{"compound": "scheelite-type silver pertechnetate", "method": "PBE", "total magnetic moment per atom [μ_B/atom]": 0.00}
{"compound": "AlMgTh", "space_group": "I4/mmm, no. 139", "method": "r2SCAN", "total magnetic moment per atom [μ_B/atom]": 0.11}
{"compound": "MnGaF6", "space_group": "P2/m", "method": "r²SCAN+U", "remark": "the magnetic order is undecided", "total magnetic moment per atom [μ_B/atom]": 0.50}
{"compound": "YAsP4", "space_group": "P2_1/m, no. 11", "method": "r2SCAN", "total magnetic moment per atom [μ_B/atom]": 0.00}
{"compound": "TaAgLi2Te4", "space_group": "I222, no. 23", "method": "r²SCAN+rVV10", "total magnetic moment per atom [μ_B/atom]": 0.00}
{"compound": "Nb5B2P", "space_group": "I4/mcm, no. 140", "method": "r2SCAN", "total magnetic moment per atom [μ_B/atom]": 0.00}
{"compound": "LiCoAsO4", "space_group": "I-42d", "method": "r²SCAN+U", "total magnetic moment per atom [μ_B/atom]": 0.00}
{"compound": "ZrThO4", "space_group": "P4/mmm, no. 123", "method": "r2SCAN", "total magnetic moment per atom [μ_B/atom]": 0.00}